Computed values

formula & case & functional & remark & result \\
\hline
vacuum-separated ZrO$_{2}$ (210) slab containing 12 cation planes and constructed from the antipolar orthorhombic structure (space group Pbca) & Miller indices referred to a 10.1 × 5.3 × 5.1 Å cell, clean surface & r2SCAN+rVV10 & the same calculation in HSE06 missed its lab check; the k-mesh can miss a band edge & ionisation energy I from bulk E$_{v}$ (mean of top and bottom faces) 6.26 eV \\
a free-standing (101) film of 6 cation layers cut from tetragonal (P42/nmc) Hf0.5Zr0.5O2 & indexed on a 3.6 × 3.6 × 5.2 Å cell, Hf and Zr in alternate planes, with 2 H2O taken up on each face, doped with 2 N for O and 1 O vacancy per 45 Å² cell, dopants in the middle layers & one-shot HSE06 on r2SCAN+rVV10 orbitals and geometries & not checked against measurements; sensitive to the arrangement of H; the k-mesh can miss a band edge & ionisation energy at the face with the higher vacuum level before doping 6.54 eV; IE on the side of the slab with the lower vacuum level before doping 6.86 eV; χ, face with the higher vacuum level pre-doping 2.01 eV; electron affinity at the face with the lower vacuum level before doping 2.33 eV; computed E$_{g}$ (counting any surface states) 4.53 eV \\
slab model of the tetragonal Hf$_{0.5}$Zr$_{0.5}$O$_{2}$ (101) surface (P42/nmc, free-standing, 6 cation layers) & indexed on a 3.6 × 3.6 × 5.2 Å cell, Hf and Zr in alternate planes, bare, doped with 1 La for Hf and 1 F for O per 45 Å² cell, dopants in the second cation layer & one-shot HSE06 on r2SCAN+rVV10 orbitals and geometries & not checked against measurements; includes a move of the F to the surface; the k-mesh can miss a band edge & ionization potential (IP) at the face nearest the dopants 7.72 eV; ionisation potential of the surface furthest from the dopants 7.89 eV; depth of the conduction band minimum below the vacuum level of the face near the dopants 2.24 eV; electron affinity E$_{ea}$ of the film face away from the dopants 2.41 eV; computed E$_{g}$ (counting any surface states) 5.48 eV \\
a free-standing (110) film of 4 cation layers cut from α-PbO2-type (Pbcn) GeO2 & indexed on a 4.3 × 5.3 × 4.8 Å cell, with 3 H2O taken up on each face per 33 Å² cell & one-shot HSE06 on r2SCAN+rVV10 orbitals and geometries & not checked against measurements; some molecules are loosely bound and turn easily; sensitive to the arrangement of H; the k-mesh can miss a band edge & E$_{vac}$ − E$_{VBM}$ averaged over both surfaces 8.87 eV; electron affinity χ (two-surface average) 4.33 eV; computed E$_{g}$ (counting any surface states) 4.55 eV \\
a free-standing (101) film of 6 cation layers cut from tetragonal (P42/nmc) Hf0.5Zr0.5O2 & indexed on a 3.6 × 3.6 × 5.2 Å cell, Hf and Zr in alternate planes, bare, doped with 1 Ta for Hf and 1 N for O per 45 Å² cell, dopants in the second cation layer & one-shot HSE06 on r2SCAN+rVV10 orbitals and geometries & not checked against measurements; the doped film is only metastable; the k-mesh can miss a band edge & ionization potential (IP) at the face nearest the dopants 6.78 eV; ionisation potential of the surface furthest from the dopants 7.90 eV; depth of the conduction band minimum below the vacuum level of the face near the dopants 2.05 eV; electron affinity E$_{ea}$ of the film face away from the dopants 3.18 eV; computed E$_{g}$ (counting any surface states) 4.73 eV \\
slab model of the tetragonal HfO$_{2}$ (100) surface (P42/nmc, free-standing, 8 cation layers) & Miller indices referred to a 3.6 × 3.6 × 5.2 Å cell, NH substituted for O, 1 per 37 Å² surface cell on each side & r2SCAN+rVV10 & not checked against measurements; it may have no barrier to the lower form; sensitive to the arrangement of H; only metastable; the k-mesh can miss a band edge & E$_{vac}$ − E$_{VBM}$ averaged over both surfaces 5.86 eV; electron affinity χ (two-surface average) 1.57 eV; computed E$_{g}$ (counting any surface states) 4.30 eV \\
freestanding ZrO$_{2}$ membrane with (111) faces and 6 cation layers, derived from the monoclinic P21/c polymorph & clean surfaces, 2 Y substituting for Zr and 1 O vacancy per 49 Å² cell, dopants in the central layers & r2SCAN+rVV10 & not checked against measurements; the k-mesh can miss a band edge & ionization energy (IE) on the side with the higher vacuum energy 7.11 eV; ionisation potential referenced to the lower of the two faces' vacuum levels 6.86 eV; electron affinity (EA) at the higher-vacuum-level face 3.16 eV; electron affinity χ at the face with the lower vacuum level 2.91 eV; computed E$_{g}$ (counting any surface states) 3.95 eV \\
slab model of the tetragonal ZrO$_{2}$ (101) surface (P42/nmc, free-standing, 6 cation layers) & indexed on a 3.6 × 3.6 × 5.2 Å cell, with 2 H2O taken up on each face, doped with 2 Gd for Zr and 1 O vacancy per 45 Å² cell, dopants in the outermost cation layer & r2SCAN+rVV10 & not checked against measurements; sensitive to the arrangement of H; the k-mesh can miss a band edge; 4f levels left out & ionization potential (IP) at the face nearest the dopants 5.66 eV; ionisation potential of the surface furthest from the dopants 6.89 eV; depth of the conduction band minimum below the vacuum level of the face near the dopants 1.07 eV; electron affinity E$_{ea}$ of the film face away from the dopants 2.29 eV; computed E$_{g}$ (counting any surface states) 4.59 eV \\
freestanding (100)-oriented HfO$_{2}$ thin film 6 cation layers thick, cut from the ferroelectric orthorhombic Pca2_1 phase & Ps ∥ c, clean 1×2 surface supercell, 2 Sm_Hf and 1 V_O per 51 Å² cell, placed in the central layers & one-shot HSE06 on r2SCAN+rVV10 orbitals and geometries & not checked against measurements; the doped film is only metastable; the k-mesh can miss a band edge; 4f levels left out & ionization energy (IE) on the side with the higher vacuum energy 8.44 eV; ionisation potential referenced to the lower of the two faces' vacuum levels 7.74 eV; electron affinity (EA) at the higher-vacuum-level face 4.02 eV; electron affinity χ at the face with the lower vacuum level 3.32 eV; computed E$_{g}$ (counting any surface states) 4.42 eV \\